DFT results

| crystal | space group | case | theory | ionization potential [eV] |
|---|---|---|---|---|
| Lu4Hf3O12 | P-1 | (110) surface, 7.8 Å film | SG4 | 5.8 |